r2SCAN+rVV10 run on short-circuited Cr(110)/Hf0.5Zr0.5O2(001)/Cr(110) capacitor with a polar Pca2_1 film, 8 cation planes thick, ordered alloy, bcc Cr strained to fit the film, abrupt single-domain model, polarization counted from cubic fluorite, polarized from bottom to top, with one O moved from the film's outermost layer into the electrode at the top interface, one per 79 Å², neutral cell, planes counted from the interface that the polarization points away from (remark: not checked against measurements; the electrode is strained by up to 5.4%) finished: defect-induced band-edge shift in cation plane 7 (referenced to EF) = -0.08 eV, defect-induced band-edge shift in cation plane 8 (referenced to EF) = -0.09 eV
GGA-PBEsol run on α-quartz SiO2(10-10) surface with 7.6 vicinal silanols/nm², band of the Si-O stretch of OH bonded to Si (mixed with the motion of the slab's own bonds; the highest in wavenumber of 3 such; one mode per cell) at the reacting site after the step O-H* + HfCl4 → O-HfCl3* + HCl, simulation cell of 1.3 nm² (remark: the product may have lower forms) finished: average length of the bonds undergoing the stretching vibration = 1.609 Å
r2SCAN + T-matrix run on alpha-Al2O3, Mo substituting for Al (Mo(Al)), charge state 0, 3 unpaired spins (remark: not checked against measurements; leaves out scattering by the defect's spin or reorientation) finished: lowest-lying phonon scattering resonance frequency, phase-shift derived, sharp or broad = 5.7 THz
rev-vdW-DF2//r2SCAN+rVV10 run on molybdenum (211) surface, bare before adsorption, with 12.4 × 10¹⁴ S atoms/cm² adsorbed, cell area 0.97 nm² (remark: a rebuilt layer, which a real surface needn't reach; r2SCAN+rVV10 missed its lab check on level shifts; r2SCAN+rVV10's magnetism here may be an artefact) finished: vacuum level relative to the Fermi level = 5.24 eV, change in work function from the unmodified surface = 0.89 eV